DFT results

When tetragonal Pt2Ni2AgIrAl6 [I4mm, no. 107] is calculated with PET-OMat-S (machine-learned potential) (remark: doubtful: the cell and its end members may not have kept one structure), the energy of mixing from PtNiAgAl3 and PtNiIrAl3 in the P4mm structure is 14.21 meV/atom.